DFT results

r2SCAN predicts that Hf₆N (P3̄1m) has a degree of elongation of the equilibrium particle shape of 1.12, an equilibrium morphology flatness of 1, a relative area of the most exposed facet family in the Wulff construction of 29 %, a mean surface energy of the equilibrium morphology of 2.077 J/m², an energy of formation for a particle 5 nanometres in size of -0.280 eV/atom and a particle sphericity from the Wulff construction of 0.95.
r2SCAN+rVV10 gives a (0 1 0) slab of realgar (As₄S₄) (P2₁/c) a surface energy σ of 0.2 J/m².